First-principles data

a regular Si-Si bond with added F near the interface of SiO2 on Si0.75Ge0.25(001) strained to Si, 1.5 Å into the Si0.75Ge0.25 from interface 1 | HSE06 (remark: one site in one model; the passivant doesn't stay bonded at the defect; the defect moves or rebonds away from this site; its depth differs with its charge; not checked against measurements) | binding energy (bound if positive) versus interstitial F at a depth of 8.4 Å in Si0.75Ge0.25, Fermi energy at mid-gap of Si0.75Ge0.25: 1.76 eV | binding energy (positive if bound) relative to interstitial F 8.4 Å into the Si0.75Ge0.25, Fermi level at the CBM of Si0.75Ge0.25: 1.74 eV